Ca on Hf's site next to interstitial F in monoclinic HfO2 (P21/c) (net spin 1 μB at charge -2 and 0 μB at charge -3, in a metastable form at charge -3) was studied in DFT-r2SCAN (remark: one charge is never the lowest (negative U); this method missed its lab check), where its (3-/2-) triple acceptor level above the valence band equals 1.59 eV and its (3-/2-) triple acceptor level below the conduction band equals 3.00 eV.